Computed values

When MnNiCl<sub>4</sub> in Cmmm, No. 65 is calculated with PW91, the net moment is 0.50 μB per atom.